DFT results

[VASP (HSE06 on PBE+U geometries)] Sr center in 5-nm-thick Ga19In17N36: E_t − E_v = 0.7932 eV, nonradiative electron capture barrier = 0.0872 eV, log₁₀ τ_SRH = -8.99 s, internal quantum efficiency (IQE) at a current density of 1000 A/cm² = 8.67 %
[VASP (HSE06 on PBE+U geometries)] Ba center in 30-nm-thick Ga23In13N36: E_t − E_v = 1.027 eV, nonradiative electron capture barrier = 0.112 eV, log₁₀ τ_SRH = -8.61 s, internal quantum efficiency (IQE) at a current density of 1000 A/cm² = 11.4 %
[HSE06 with charge correction, band edges from PBE+U shifted to HSE06] Ga21In15N36:Ca (thickness 100 nm, background doping 3e16 cm⁻³): E_t − E_v = 0.4775 eV
[VASP (PBE)] Al12Ga24N36 doped with carbon: E_t − E_v = 0.6267 eV, hole capture barrier ΔE_b = 0.117 eV, T_peak (DLTS) = 277 K
[VASP (PBE)] GaN doped with carbon: E_t − E_v = 0.4524 eV, hole capture barrier ΔE_b = 0.0951 eV, T_peak (DLTS) = 198 K
[VASP (PBE+U)] Mg-As defect in Ga30In6N36: E_t − E_v = 0.6954 eV, base-10 logarithm of the hole capture coefficient = -8.07 cm³/s, T_peak (DLTS) = 343 K, electron radiative capture coefficient = 0.465 10⁻¹³ cm³/s
[VASP (HSE06 on PBE+U geometries)] 5 nm Ga17In19N36 film with Ba–O defect complexes: E_t − E_v = 0.6745 eV, nonradiative electron capture barrier = 0.0922 eV
[VASP (HSE06 on PBE+U geometries)] Sr-O defect in GaN: E_t − E_v = 0.6195 eV, base-10 logarithm of the hole capture coefficient = -6.61 cm³/s, electron radiative capture coefficient = 1.12 10⁻¹³ cm³/s
[VASP (PBE+U)] Al27Ga3In6N36 doped with carbon: E_t − E_v = 1.395 eV, base-10 logarithm of the hole capture coefficient = -10.9 cm³/s, T_peak (DLTS) = 760 K, electron radiative capture coefficient = 0.310 10⁻¹³ cm³/s
[VASP (PBE+U)] Ba center in 10-nm-thick Ga22In14N36: E_t − E_v = 1.015 eV, nonradiative electron capture barrier = 0.112 eV, log₁₀ τ_SRH = -8.76 s, internal quantum efficiency (IQE) at a current density of 1000 A/cm² = 13.5 %
[VASP (PBE+U)] Al13Ga23N36 doped with carbon: E_t − E_v = 1.157 eV, hole capture barrier ΔE_b = 0.343 eV, T_peak (DLTS) = 558 K, photoluminescence (PL) transition energy = 2.45 eV
[VASP (HSE06 on PBE+U geometries)] 25 nm Ga20In16N36 film with Sr–As defect complexes: E_t − E_v = 1.140 eV, log₁₀ τ_SRH = -8.35 s, log₁₀ IQE at 10 A/cm² = -0.411 %